First-principles data

Q: What does PBE give for VTaN2 (space group P-6m2, No. 187)?
A: The E_form is -1.12 eV/atom.

Task: estimate the r²SCAN+D3(BJ) result for Zn2SeTe (space group P3m1, No. 156).
Answer: V/N 25.0 Å³ per atom

Q: What does PBE give for Zr3Si3N8 (space group Imm2) (on the lattice of Ge3Si3N8)?
A: The average nearest-neighbour interatomic distance is 1.797 Å and the mean first-shell distance ⟨R⟩ for the Zr site is 2.029 Å.

Task: estimate the LDA (VWN) result for VTiSi4 (space group Amm2, No. 38) (+3.6% biaxial strain parallel to (001)).
Answer: density of states N(E) averaged over approximately E_F ± 0.2 eV 0.546 states/eV per atom

Task: estimate the PBEsol result for Ge13Si3 (space group Cm, No. 8) (remark: doubtful: the gap is so narrow that the bands may be crossed or inverted).
Answer: calculated lowest direct band-gap energy E_dir 0.076 eV

Task: estimate the PBEsol result for PbSiGe2 (space group P-4m2, No. 115).
Answer: crystallographic density D_x 6.105 g/cm^3, average nearest-neighbour interatomic distance 2.511 Å, a-axis length 4.153 Å, c 6.002 Å and average of the 4 shortest interatomic distances from the Pb site 2.676 Å

Q: What does PET-MAD-S 1.6 (machine-learned potential) give for InGa2YN4 (space group P3m1)?
A: The E_form is -0.66 eV/atom.

Q: What does LDA give for HfNF (space group F-43m, No. 216)?
A: The ε_s is 27.0.